DFT results

Compound  Space group  System  Functional  Remark  Result
Al1 As1 In4 Sb4  P1  Ga dopant on an In site (site 4 of 4), substitution level 1/12  GAM  doubtful: it includes the strain energy of another functional's geometry  substitutional energy -0.24 eV
Ca4PbTe5  I4/mmm  (110) surface, 9.5 Å film  HISS  -  valence band maximum below the vacuum level 4.88 eV